Computed values

G0W0 from r2SCAN gives HfZr2C3 (P-3m1) (start: r²SCAN) a Fermi-level renormalisation factor Z from single-shot GW on r²SCAN of 0.74, a G0W0 band narrowing at the Fermi level (r2SCAN starting point) of -1 % and an occupied band width W_occ (G0W0 starting from r²SCAN) of 5.60 eV.